When Ti3Ge (space group I4/mmm) is calculated with BEEF-vdW, the C13 is 78.73 GPa, the C33 is 209.1 GPa, the C44 is 83.86 GPa and the Poisson's ratio (Hill) is 0.281.